Computed values

defect complex of an oxygen vacancy and an added nitrogen atom near the a-Al₂O₃/a-InGa₃Zn₂O₈ heterointerface, depth in a-Al₂O₃ = 0.7 Å, relative to interface 1 by HSE06 (remark: one site in one model; includes a wider rearrangement of the stack; this method missed its lab check) -> (+2/+1) charge transition level above the VBM of amorphous InGa₃Zn₂O₈ 1.05 eV